{"compound": "decomposition of adsorbed HCOOH to adsorbed HCO and adsorbed OH on Ir(111) with 7.8 preadsorbed Cl atoms per nm²", "system": "slab cell with a surface area of 1.03 nm²", "method": "optB88-vdW//rev-vdW-DF2", "remark": "the same calculation in rev-vdW-DF2 missed its lab check on clean surfaces' barriers; the layer rearranges into a higher form than its reference, and a lower one may exist; the search may have missed a lower arrangement of the layer; it binds differently on the clean surface", "energy of the transition state less that on the clean surface, both relative to the gas [eV]": 1.09}
{"compound": "dissociation of adsorbed HCOOH into adsorbed HCOO and H on F-precovered Rh(111) (9.9 F atoms per nm²)", "system": "slab cell with a surface area of 1.01 nm²", "method": "r²SCAN+rVV10//rev-vdW-DF2", "remark": "the same calculation in rev-vdW-DF2 missed its lab check on clean surfaces' barriers; the barrier may be too high, as the path starts above the reactants' lowest state; the slab's lower magnetic state isn't used; the clean surface's value is doubtful", "energy of the transition state less that on the clean surface, both relative to the gas [eV]": 0.29}
{"compound": "reaction MoCp2Cl2* → Mo(cyclo[CCHCHCHCH])CpCl2* + H* on Mo(110) precovered with 14.3 Zn per nm²", "system": "slab cell with a surface area of 1.75 nm²", "method": "rev-vdW-DF2", "remark": "this method missed its lab check on clean surfaces' barriers; the barrier may be too high, as the path starts above the reactants' lowest state; it binds differently on the clean surface", "energy of the transition state less that on the clean surface, both relative to the gas [eV]": 2.39}
{"compound": "reaction TiCl₄* → TiCl₃* + Cl* on Al-terminated Al₃Ti(110) precovered with 5.7 C₂H₅ per nm²", "system": "slab cell with a surface area of 1.4 nm²", "method": "rev-vdW-DF2", "remark": "this method missed its lab check on clean surfaces' barriers; the program warned about an electronic state; the layer rearranges into a higher form than its reference, and a lower one may exist; only an estimate, as no saddle converged; it binds differently on the clean surface", "energy of the transition state less that on the clean surface, both relative to the gas [eV]": 2.77}